Q: What does DFT (r2SCAN) give for orthorhombic AgTeCl3F3 in No. 42 (remark: doubtful: the cell and its end members may not have kept one structure)?
A: The AgTeF6–AgTeCl6 mixing energy (Fm-3m endmembers as reference) is -3.325 meV per atom.